Calculated properties

We ran DFT-HSE06 on C2Hf2NZr (I4mm) (remark: doubtful: it includes the strain energy of another functional's geometry) and found that its formation energy per atom is -1.3 eV atom⁻¹.
When F6GaNaSn (P312) is calculated with PET-MAD-S 1.6 (machine-learned potential), the formation energy per atom is -2.8 eV atom⁻¹.
We ran r2SCAN+D3(BJ) on La2OS2 (Ibam) (remark: doubtful: it includes the strain energy of another functional's geometry) and found that its formation energy per atom is -3.1 eV atom⁻¹.
We ran DFT-r2SCAN on Au2In2SeTe3 (P1) and found that its formation energy per atom is -0.3 eV atom⁻¹.
We ran DFT (LDA) on Ge4O3S5 (P1) and found that its formation energy per atom is -0.9 eV atom⁻¹.
When Ga2N3Sc (Imm2) is calculated with DFT-PBEsol, the formation energy per atom is -0.9 eV atom⁻¹.
When Li2NaS2Se2V (Cmm2) is calculated with DFT-PBEsol, the formation energy per atom is -1.0 eV atom⁻¹.
We ran DFT-HSE06 on V3C2Si (P63/mmc) and found that its formation energy per atom is -0.6 eV atom⁻¹.
We ran PET-OMat-S (machine-learned potential) on NiPtW (P4/nmm) and found that its formation energy per atom is -0.1 eV atom⁻¹.
We ran DFT-r2SCAN on BCaN3Sr2 (P4/mmm) and found that its formation energy per atom is -1.2 eV atom⁻¹.
When Sc2PdAu3 (P4mm) is calculated with DFT-r2SCAN, the formation energy per atom is -0.9 eV atom⁻¹.
When Pb6S2Se3Te (Amm2) is calculated with PET-MAD-S 1.6 (machine-learned potential), the formation energy per atom is -0.6 eV atom⁻¹.
When Al2FeIr2NiTi2 (P-4m2) is calculated with MACE-MPA-0 (machine-learned potential), the formation energy per atom is -0.8 eV atom⁻¹.
When Cu4K4S3Se (Imm2) is calculated with vdW-DF-cx (remark: doubtful: it includes the strain energy of another functional's geometry), the formation energy per atom is -0.8 eV atom⁻¹.
When Cs2HgBr3Cl (Cm) is calculated with DFT-r2SCAN, the formation energy per atom is -1.6 eV atom⁻¹.
We ran PET-OMat-S (machine-learned potential) on AgCuGePbS3Se (P1) and found that its formation energy per atom is -0.3 eV atom⁻¹.
When CsNaNb2O6 (Pm) is calculated with DFT (LDA) (remark: doubtful: it includes the strain energy of another functional's geometry), the formation energy per atom is -2.8 eV atom⁻¹.
We ran vdW-DF3-opt2 on CsLaSTe (R3m) and found that its formation energy per atom is -1.8 eV atom⁻¹.
We ran DFT-PBEsol on Cs2Co4Se3S (Amm2) and found that its formation energy per atom is -0.6 eV atom⁻¹.
We ran SevenNet-l3i5 (machine-learned potential) on CdIn2O6Pb (R3) and found that its formation energy per atom is -1.2 eV atom⁻¹.
When AuCuGa (P3m1) is calculated with MACE-MPA-0 (machine-learned potential), the formation energy per atom is -0.1 eV atom⁻¹.
When P2Sb2ScTi3 (P3m1) is calculated with PET-OMat-S (machine-learned potential), the formation energy per atom is -1.0 eV atom⁻¹.
We ran RPA@r2SCAN on MoNTi (P4/mmm) and found that its formation energy per atom is -0.9 eV atom⁻¹.
We ran rMS-RPBEl on CuNi2W (P4/mmm) and found that its formation energy per atom is 0.0 eV atom⁻¹.